Formula	Space group	Case	Method	Result
hexagonal YHBrI	#187	Hf on the Y site (HfY) (site 2 of 2), 1 of 8 replaced	r2SCAN+D3(BJ)	theoretical widest band gap in the vicinity of the Fermi level 3.066 eV; theoretical HOMO-LUMO gap 0.000 eV
rhombohedral Y₃Sc₄N₇	#166	Sr on the Y site (SrY) (site 1 of 2), 1 of 9 replaced	HSE06	theoretical widest band gap in the vicinity of the Fermi level 0.934 eV; theoretical HOMO-LUMO gap 0.000 eV
hexagonal SrAuP(112̄0)	#187	8.6 Å thick	r2SCAN	E_vac − E_VBM 3.6 eV
Hf3FeN	Cmcm	Ga substituting for Fe, 1 in 6	r2SCAN+rVV10	DOS near E_F (about ±0.4 eV) 0.548 states/eV per atom